DFT results

* PbSe, 2D sheet: HSE06 calculated minimum direct band gap 1.697 eV
* PtCuAl [P3m1], at 9 GPa: revTPSS electronic DOS in a window of about ±0.2 eV centered on the Fermi energy 0.447 states/eV per atom, Fermi velocity averaged over the Fermi surface 6.995 10⁵ m/s
* Ag4AsF [R-3m]: MS2 electronic DOS in a window of about ±0.2 eV centered on the Fermi energy 0.176 states/eV per atom
* CdPt3O6 [Cmmm], using the Pt3ZnO6 cell parameters: rSCAN (remark: doubtful) electron band mass 1.95 mₑ
* Cu3Co3V2 [C2/m]: RPBE calculated band gap 0.00 eV
* NiAs-type BiNi: PBE mean atomic volume 19.8 A^3/atom
* LaBiAl2O6 [P42/mcm], at 8 GPa: r2SCAN direction-averaged hole mass mh (harmonic mean) 0.830 mₑ
* Mn9K2O19 [C2/m]: PBE+U net spin moment 0.90 Bohr magnetons per atom
* cryolite-type LuNa3F6: PBE electron band mass 0.56 mₑ
* ZrO2 [P42/nmc], uniaxial strain ∥ [110]: +1%: r2SCAN calculated band gap 4.47 eV [measured: unstrained ZrO2 (tetragonal, P42/nmc): band gap 5.8 eV]
* ordered Mg0.5Zn0.5Si0.5Ge0.5O3 [R3], biaxially strained by +1.5% in the (0001) plane: r2SCAN (remark: doubtful) direction-averaged hole mass mh (harmonic mean) 3.255 mₑ
* Ta4ZrC5 [R-3m]: PET-OMAD-S (machine-learned potential) formation energy from the elements -0.77 eV/atom